Calculated properties

[r2SCAN+rVV10] ferroelectric t-PbZr₀.₅Ti₀.₅O₃(001) (P4mm) between (001)-oriented palladium plates with no voltage across them, 16 cation planes thick, ending in (Zr,Ti)O2 below and PbO above, ordered alloy, fcc Pd strained to fit the film, single domain, polarized toward the top interface, planes counted from the interface that the polarization points away from (remark: not checked against measurements): density of states at the Fermi level in cation plane 1 = 0.039 per eV per cation, density of states at the Fermi level in cation plane 2 = 0.0039 per eV per cation, density of states at the Fermi level in cation plane 3 = 0.00060 per eV per cation, density of states at the Fermi level in cation plane 4 = 0.00017 per eV per cation, density of states at the Fermi level in cation plane 5 = 1.3e-05 per eV per cation, density of states at the Fermi level in cation plane 6 = 1e-05 per eV per cation
[optB88-vdW//rev-vdW-DF2] HfF₄ adsorbed on the Hf/N-terminated HfN(100) surface (remark: the same calculation in rev-vdW-DF2 missed its lab check on binding energies): harmonic free energy of adsorption at 10 Pa (200 °C) = -2.13 eV, harmonic free energy of adsorption at 10 Pa (300 °C) = -1.87 eV, harmonic free energy of adsorption at 10 Pa (400 °C) = -1.60 eV
[binary-encounter-Bethe (BEB) theory on G0W0 levels//ωB97X-D3(BJ)] gaseous BMe2(NEt2), name: (diethylamino)dimethylborane (remark: this method missed its lab check): peak total electron-impact ionization cross section = 22.7 Å²
[r2SCAN meta-GGA] BN (F4̄3m, no. 216), PKA on the B sublattice, bonded to 4 N, 184-atom cell at 0 K, kicked along [0.34 0.92 -1], 49° from pointing at a bonded neighbour, on a line that passes 0.6 Å from the B atom 2.5 Å ahead, one trajectory after a recoil of 74 eV (remark: not checked against measurements): potential energy over the perfect crystal's (at the trajectory's highest frame) = 55.78 eV
[r2SCAN meta-GGA] sigma-5 (210)[001] symmetric tilt grain boundary in fcc Cu with Fe impurity, one solute atom per 0.86 nm² (remark: only its sign was checked against measurements): Rice-Wang change in the work of separation per solute atom (negative if embrittling) (solute left where the cleavage finds it) = 0.22 eV, change in the work of separation per area (solute left where the cleavage finds it) = 0.04 J/m²
[r2SCAN on HSE06 geometries] ZrSiO4 (I41/amd), N on O's site next to a vacancy of O, charge +2, spin 1/2, about Cs symmetry, nucleus: Zr with 6 O at 2.05 to 2.33 Å and 1 N at 2.23 Å, 2.23 Å from the atom with the most spin (remark: the isotropic part lacks core polarization; in a test radical the isotropic part was over 25% off the all-electron value): axial ⁹¹Zr hyperfine coupling b (A∥ = a + 2b) = 1.25 MHz
[PBEsol at r2SCAN's lattice] cubic BAs (F-43m), C on As's site next to a vacancy of B, charge 0, C3v symmetry (remark: another spin is lower in r2SCAN): mean distance from C to 3 B neighbours (for the defect's C, 64-site cell, one k-point) = 1.617 Å
[r2SCAN meta-GGA] WN (Pm3̄m, no. 221), interstitial Rh diffusion: Bader charge of Rh (in the lowest state) = 0.91 e, magnetic moment of Rh (in the lowest state) = 0 μB, relaxation volume (in the lowest state) = 10.3 Å³, shortest Rh-N distance (in the lowest state) = 2.07 Å
[HSE06 on r2SCAN+rVV10 geometries] polar orthorhombic (Pca21) Hf0.5Zr0.5O2 with Ba on 6.25% of the cation sites and W on 6.25% of the cation sites, stress-free, one quasi-random Hf14Zr14Ba2W2O64 cell, uniform polarization reversal with oxygen crossing the cation planes, through Pbcm: computed band gap (at the transition state) = 3.6 eV
[r2SCAN meta-GGA] V_O filled by one H in amorphous In-Y-O, In:Y = 5:1, mean over sites (remark: a learned potential made the glass; not checked against measurements): reaction energy per H of filling the vacancy from H2 gas (negative if favourable) (charge 0 when empty and +1 when filled, Fermi level at the conduction band minimum) = -0.57 eV, reaction energy per H of filling the vacancy from H2 gas (negative if favourable) (charge +2 when empty and +1 when filled, Fermi level at the conduction band minimum) = 0.02 eV
[HSE06 ΔSCF on r2SCAN geometries] amorphous Ga-Zn mixed oxide with a molar Ga-to-Zn ratio of 5:1, Ga atom (with a share of the trapped electrons; neighbours O at 1.88, 1.91 and 1.96 Å; nearest metal Zn at 2.36 Å; 3.47 Å from the defect) at interstitial H (charge -1; as a hydroxyl; nearest metals Zn at 2.2 Å, Ga at 2.6 Å, Ga at 2.7 Å, Ga at 2.8 Å and Ga at 2.9 Å) (remark: not checked against measurements; a learned potential made the glass; metals trap two of the electrons; includes a lasting rearrangement of the glass; without the cell's charged background, about 0.2 eV higher per unit of positive charge): core-level Ga 2p binding-energy shift (relative to its element's mean in the defect-free film) = -0.60 eV
[HSE06-D3(BJ)//r2SCAN+rVV10] H-covered GaP(001)-2×2, neutral Te atom on P's site, one H on each dimer, 1.18 nm² cell (remark: r2SCAN+rVV10 missed its lab check; its electronic state is in doubt; the dopant has lost some of that site's bonds): segregation energy from the ninth atomic layer to the top atomic layer (a threefold site next to one anion) (negative if favourable) = -1.63 eV
[r2SCAN meta-GGA] amorphous In2O3, In atom (bonded to 4 O at 2.00 to 2.12 Å), defect-free, quenched sample 7 (remark: such values missed their lab check, which had only other elements; a learned potential made the glass): quadrupole coupling C_Q of ¹¹⁵In = -201 MHz, field-gradient asymmetry η = 0.16
[r2SCAN on r2SCAN+rVV10 geometries] hydroxylated monoclinic HfO2(-111), with 2.3 terminal OH and 2.3 bridging OH per nm², Ru atom (bonded to 8 C) of intact adsorbed RuCpEt(CO)2, coverage 0.76 per nm²: Bader charge of Ru (ground state) = 0.78 e, Bader charge of Ru (with the core hole, counting its charge) = 0.42 e, adsorbate's gain of Bader electrons with the core hole (which overstates the charge transfer) = 0.10
[r2SCAN+rVV10] NH₂/NH-terminated β-Si₃N₄(0001) (6.0 and 6.0 nm⁻², respectively), reaction N-H* + InEt3 → N-InEt2* + C2H6 (first ligand exchange), 1.50 nm² cell: highest occupied level of the slab (before the step, relative to vacuum) = -4.24 eV, lowest unoccupied level of the slab (before the step, relative to vacuum) = -0.54 eV, change in the cell's outward dipole (at the transition state, from the surface before the step) = -0.19 e Å
[CCSD(T) with measured sublimation enthalpies] the reaction Rh(hfac)(CO)2(g) + 10/3 O3(g) + 5/2 H2(g) → Rh(s) + 7 CO2(g) + 6 HF(g), hfac: hexafluoroacetylacetonate: reaction enthalpy at 298 K = -31.19 eV
[DD-PBE0 on HSE06 geometries] GaAs, vacancy–Si defect pair (V_As–Si_Ga), charge +1, spin 1/2, about Cs symmetry, nucleus: As with 4 Ga at 2.44 to 2.50 Å, 6.13 Å from the atom with the most spin, mean of 2 alike (remark: this charge is never the stable one; the isotropic part lacks core polarization): isotropic ⁷⁵As hyperfine coupling a = 63.0 MHz, axial ⁷⁵As hyperfine coupling b (A∥ = a + 2b) = 10.6 MHz
[PBEsol on HSE06 geometries] β-Ga₂O₃ (C2/m, no. 12), Ti–Ca defect pair (Ti_Ga–Ca_Ga), charge +1, spin 1/2, on the Ga site with 6 O at a mean 2.00 Å and the Ga site with 6 O at a mean 2.00 Å, about C1 symmetry, nucleus: Ga with 4 O at 1.80 to 1.91 Å, 1.91 Å from the atom with the most spin: quadrupole coupling eQVzz/h of ⁶⁹Ga = 28.3 MHz, net spin on the atom (in its Voronoi cell) = -0.003 electrons
[RPBE] H diffusion along the Σ13 (31-40)[0001] symmetric tilt grain boundary in hcp Ru (remark: the same calculation in r2SCAN missed its lab check): migration barrier of the interstitial H (along [0001]) = 0.20 eV, migration barrier of the interstitial H (along [5-720]) = 0.72 eV
[r2SCAN ΔSCF on r2SCAN+rVV10 geometries] bare Mo(110), C atom (in C2H6N; bonded to 3 H and N; one of 2 alike) of reacted Ta(NMe2)5 (split into C8H24N4Ta (on Mo) and C2H6N (on Mo)), coverage 0.89 per nm² (remark: not checked against measurements; other products may be lower): core-level C 1s binding-energy shift (relative to C bonded to 3 H and N in gaseous Ta(NMe2)5, after adding the adsorbate-free surface's work function) = -0.60 eV
[r2SCAN meta-GGA] N vacancy near the interface of SiO2 on Si3N4 (model 2), 0.4 Å into the amorphous SiO2 from interface 2, at a site bonded to 3 Si, Fermi level at the VBM of amorphous Si3N4, against N2 molecules (remark: one site in one model; includes a wider rearrangement of the stack; the defect moves or rebonds away from this site; not checked against measurements): formation energy (charge +1) = 1.67 eV
[ωB97X-D3(BJ)] intermediate of the gas-phase addition Nb((CH3)3CN)(N(CH3)2)3 + BCl3 → Nb(BCl2NC(CH3)3)(N(CH3)2)3Cl, singlet, with both the old and the new bonds: entropy at 298 K and 1 bar relative to the separated reactants = -204.6 J/(mol K), total Hirshfeld charge on the first reactant's atoms = 0.33 e
[r2SCAN meta-GGA] a Ga dangling bond (backed by two As and one O) with added Cl near the interface of Al2O3 on Ga-terminated GaAs(001), 0.7 Å into the GaAs from interface 1, the upper cation-terminated (001) face of GaAs against Al2O3 (remark: one site in one model; shallow levels aren't counted; a lower structure may be missing; the passivant also bonds to other atoms): stable charge across the gap of GaAs = 0.00 e
[r2SCAN meta-GGA] amorphous In-Zn oxide (In:Zn = 5:1), In atom (bonded to 5 O; 2.86 Å from the defect) at an O vacancy holding two H (charge +2; as one H on metal and a hydroxyl; the missing O was bonded to 3 In; nearest metals In at 2.0 Å, In at 2.3 Å, In at 2.7 Å, Zn at 2.8 Å and In at 3.5 Å) (remark: such values missed their lab check, which had only other elements; a learned potential made the glass): quadrupole coupling C_Q of ¹¹⁵In = 203 MHz, field-gradient asymmetry η = 0.57